Crystal, Functional, GB segregation energy E_seg per defect [eV], Grain boundary energy (GBE) [J/m²], Excess volume V_ex [Å]
a Σ11(113) grain boundary in Ir with S for its roomy atom, r²SCAN, -1.29, -1.08, 1.30